First-principles data

Task: estimate the DFT-PBEsol result for Cs2MgC2O6 (R-3m, rhombohedral) (remark: doubtful: it relaxed to a cell whose proportions differ from the given one's by over 8%).
Answer: bulk modulus B0 26 GPa

Task: estimate the SevenNet-0+D3(BJ) (machine-learned potential) result for RbLiMg3O4 (Cm, monoclinic).
Answer: bulk modulus B0 71 GPa

Task: estimate the PET-OMat-S (machine-learned potential) result for ordered Cd0.8Hg0.2S (I-4m2, tetragonal).
Answer: bulk modulus B0 53 GPa

Q: What does DFT-PBEsol give for MgCu2GeTe2Se2 (Fmm2, orthorhombic)?
A: The bulk modulus B0 is 56 GPa.